compound  case  method  remark  effective barrier (largest energy rise from an earlier to a later state along the pathway, including desorption) [eV]
Si(111), with one H on each top Si atom  etch step (*Si)3Si• + CCl4(g) → (*Si)3SiCl + CCl3(g) (the dangling bond taking Cl from CCl4), 1.15 nm² cell  rev-vdW-DF2//r2SCAN+rVV10  r2SCAN+rVV10 missed its lab check on barriers; no saddle was found; semilocal DFT tends to lower or remove radicals' barriers; the barrier from the intact adsorbed state is unknown  0.27